DFT results

[DD-r²SCANH with spin-orbit coupling] MoS2 (molybdenum(IV) sulfide) (space group P6_3/mmc): DD-r²SCANH direct–fundamental gap difference Eg,dir − Eg = 1.06 eV
[r²SCAN+U] Ho8Cr7TeO32 (space group I222) (remark: 4f moments left out): net magnetic moment μ = 0.2 μB/atom
[HSE06+D3] Ge3Se2S (space group C2/m): formation energy from the elements = -0.2 eV/atom
[DFT (r2SCAN)] Na2BeSnS4 (space group I-4), (100) surface plane: surface energy σ = 0.4 J/m^2
[hybrid DFT (HSE06)] Cs4MgF6 (space group R-3c): computed band gap = 7.2 eV
[B3LYP] Y4In3Al(AsO4)8 (space group I-42m): formation energy from the elements = -2.0 eV/atom
[r²SCAN+rVV10] Mn2HfS6 (space group P-3m1): formation energy from the elements = -1.1 eV/atom
[r²SCANh] Be16Si16As31N (space group C2): computed Eg^SOC = 1.62 eV, D_calc = 4.13 g cm⁻³, decomposition energy (negative if stable) = 39 meV/atom
[DFT (r2SCAN)] GdIr3B2 (space group P6/mmm) (remark: the magnetic order is undecided): net magnetic moment μ = 1.2 μB/atom
[DFT (r2SCAN)] PrNb2Ir2 (space group I4/mmm), (001) surface plane: work function Φ = 3.0 eV
[DFT (r2SCAN)] Ta8Ir (space group R-3), (01-12) surface: surface energy σ = 3.0 J/m^2
[HSE06, as a correction to r²SCAN+rVV10] t-barium tin tetrafluoride, (001) surface plane: IP (HSE06) = 6.11 eV, HSE06 electron affinity of the most stable surface = 1.69 eV
[DFT (r2SCAN)] Hf4ZrN5 (space group I4/m), (100) surface: work function Φ = 2.4 eV
[r²SCAN+rVV10] Y5HfN6 (space group C2/m): formation energy from the elements = -2.1 eV/atom
[r²SCAN+rVV10] chalcopyrite CdGeAs2 (space group I-42d): net magnetic moment μ = 0.0 μB/atom
[BEEF-vdW, on RPBE's structures] TiTa3B4 (space group Pmm2), (111) surface plane, slab: large: adsorption energy ΔE_O calculated with the BEEF-vdW functional = -2.23 eV
[DFT (r2SCAN)] Tb2Zn2Ga3 (space group Cmcm): D_calc = 7.92 g cm⁻³, decomposition energy (negative if stable) = 30 meV/atom, density of states at the Fermi energy = 0.45 per eV per atom
[RPBE] Tb2Rh3Sn5 (space group Cmc2_1), (010) surface plane: adsorption energy of atomic hydrogen at the GGA-RPBE level = -0.10 eV, E_ads of CO (RPBE) = -1.249 eV, H adsorption energy minus CO adsorption energy (RPBE) = 1.15 eV
[band alignment in G0W0 (on r²SCAN's bands)] LiTl3O2 (space group C2/m), (100) surface plane: limiting energy barrier from GaAs calculated with one-shot GW = -0.38 eV
[DFT (r2SCAN)] MgPt5Sb (space group P4/mmm): D_calc = 15.70 g cm⁻³, decomposition energy (negative if stable) = -20 meV/atom, E_coh per atom = 5.20 eV/atom, density of states at the Fermi energy = 0.43 per eV per atom
[r²SCAN+rVV10] monoclinic distrontium silicate: electron effective mass = 0.45 m₀
[DFT (r2SCAN)] Mo3N2 (space group R-3m), dilute Pd impurity: palladium heat of solution = 0.84 eV, Pd solution enthalpy at saturation = 1.01 eV, relaxation volume of the Pd solute = 0.2 Å³
[DFT (r2SCAN)] Y2ZrO5 (space group Pnma): volume = 14 Å^3/atom
[DFT (r2SCAN)] CsRuS2 (space group C2/c): formation energy from the elements = -0.8 eV/atom
[r²SCANh] Mg15ZnSe8S8 (space group Fmm2): computed Eg^SOC = 3.84 eV, D_calc = 2.83 g cm⁻³, decomposition energy (negative if stable) = 30 meV/atom
[the study of a defect (r²SCAN, along one configuration coordinate)] LiNb3O8 (lithium triniobate) (space group P2_1/c), Mo-on-Nb substitution: full width at half maximum of the defect emission at 300 K = 0.67 eV, Huang-Rhys factor of the defect = 11.1
[an optimally tuned hybrid (PBE-based)] AgAlSnS4 (space group I-4): SR exact-exchange weight from optimal tuning = 30.5 %, quadratic spread of the Wannier function used to tune the functional = 1.99 Å²
[DFT-PBEsol] InGe2Sb (space group I-42d): shear modulus μ = 26 GPa, Young's modulus (Y) = 66 GPa
[DFT (r2SCAN)] RbO3 (rubidium ozonide) (space group P2_1): formation energy from the elements = -0.7 eV/atom
[DFT-PBEsol] Ti3P-type Ta3Si, (210) surface plane: surface energy σ = 2.9 J/m^2
[hybrid DFT (HSE06)] Cs12ScIr3F28 (space group Immm): computed band gap = 0.0 eV
[DFT (r2SCAN)] Ti3Co4Ga (space group P4/mmm), elements: metals: lowest energy change on exchanging the positions of two dissimilar atoms = -0.40 eV